DFT results

When α-SnO is calculated with r2SCAN+D3(BJ), the relative energy vs. the Cmce polymorph is -152.9 meV per atom.